[MoO(C5H7O2)(OH)2(H2O)](aq), distorted octahedral, doublet, ligand bound by 2 carbonyl O; ligand, in any protonation state: acetylacetonate by ωB97M-V/SMD//B3LYP-D4 with no outer waters => Wiberg bond order from Mo to the ligand's carbonyl O 0.43, Wiberg bond order from Mo to oxo 1.86, Wiberg bond order from Mo to hydroxide 0.73, Wiberg bond order from Mo to water 0.13